compound & space group & case & method & energy relative to the unstrained cell [meV/atom] & shear stress [GPa] \\
\hline
TiO$_{2}$ & P6$_{2}$22 & +4.5% shear strain between [1-100] and [11-20] & GFN1-xTB (tight binding) & 2.061 & 0.862 \\